Simulation summary

With DFT-r2SCAN, we obtain for the (010) face of monoclinic AgBaTe3V in P2_1/m (8.5 Å film) a largest spin moment on one atom of 2.559 μB. Calculations on trigonal F6KLiRh in P312 with DFT-PBEsol yield a largest spin moment on one atom of 0.589 μB. With DFT-r2SCAN, we obtain for the (110) face of tetragonal F8Fe2Hf in I-42m (10.4 Å film) a largest spin moment on one atom of 3.565 μB. Calculations on Mo substituting for La in delafossite LaCuO2 in R-3m (1 in 13) with DFT-r2SCAN (remark: doubtful: differences from other cells or methods may come from unequal k-meshes, smearings or other settings) yield a largest spin moment on one atom of 2.452 μB. With PBEsol+U, we obtain for the (100) surface of Li3UO4 in I4/mmm (11.1 Å film) a largest spin moment on one atom of 0.832 μB. With DFT-r2SCAN, we obtain for the (010) face of monoclinic CoO6ReSr2 in P2_1/c (8.3 Å film) (remark: not the ground state; doubtful) a largest spin moment on one atom of 2.534 μB. Calculations on the neutral Mo_i defect in orthorhombic AlMoO8Sr4 in Cmmm (28-atom cell) with WC (remark: doubtful: differences from other cells or methods may come from unequal k-meshes, smearings or other settings) yield a largest spin moment on one atom of 2.798 μB. With DFT-PBEsol, we obtain for monoclinic BaCuF6Ni in C2 a largest spin moment on one atom of 1.712 μB. Calculations on the La_Sr defect (10-fold site) in tetragonal O5SiSr3 in I4/mcm (1 in 12) with DFT-r2SCAN yield a largest spin moment on one atom of 0.229 μB. With r2SCAN+rVV10, we obtain for the (100) face of tetragonal FeO6ReSr2 in I4/m (8.3 Å film) (remark: doubtful) a largest spin moment on one atom of 3.646 μB. With DFT-r2SCAN, we obtain for the Mo_Sn defect in orthorhombic O3SnSr in Imma (1 in 8) (remark: doubtful: two programs disagree under PBEsol) a largest spin moment on one atom of 1.230 μB. Calculations on the C_N defect in rhombohedral BrIN2Sr4 in R-3m (1 in 8) with MS-PBEl (remark: doubtful: differences from other cells or methods may come from unequal k-meshes, smearings or other settings) yield a largest spin moment on one atom of 0.302 μB. Calculations on the (001) face of monoclinic AgCr2S4 in C2/m (15.8 Å film) with HSE12 yield a largest spin moment on one atom of 2.928 μB. Calculations on the (100) face of orthorhombic AgCuF3 in Pnma (5.5 Å film) with DFT-r2SCAN (remark: doubtful) yield a largest spin moment on one atom of 0.769 μB. With DFT-PBEsol, we obtain for triclinic CoF16Mg4NiZn2 in P-1 a largest spin moment on one atom of 2.623 μB and an energy of mixing from Mg2ZnCoF8 and Mg2ZnNiF8 in the P-1 structure of 0.246 meV/atom. Calculations on CsRb2CrF6 in Fm-3m with DD-RSH-CAM yield a largest spin moment on one atom of 2.650 μB.